We ran r²SCAN on Cr5Ge6V5 [Cm] and found that its volume magnetization μ_0M is 0.031 T and its spin polarization at the Fermi level is 5 %.

We ran r²SCAN on Ag4F10Pa [I4/m] and found that its volume magnetization μ_0M is 0.053 T and its spin polarization at the Fermi level is -100 %.

We ran r²SCAN on AsBaO6Pt [P312] and found that its volume magnetization μ_0M is 0.089 T and its spin polarization at the Fermi level is -98 %.

We ran r2SCAN+rVV10 on Be2Cl8CsNp [R-3] and found that its volume magnetization μ_0M is 0.15 T.

We ran r2SCAN+U on Na2NiInO4 [P2/m] and found that its volume magnetization μ_0M is 0.13 T and its spin polarization at the Fermi level is 100 %.

We ran r2SCAN+rVV10 on Ba12PtAu5 [C2/m] and found that its volume magnetization μ_0M is 0.015 T and its spin polarization at the Fermi level is 15 %.

When AsCaNi [P63/mmc] is calculated with r²SCAN, the volume magnetization μ_0M is 0.043 T and the spin polarization at the Fermi level is -31 %.

When Ga3Sc4Si [Pmm2] is calculated with r²SCAN, the volume magnetization μ_0M is 0.040 T and the spin polarization at the Fermi level is 0.0 %.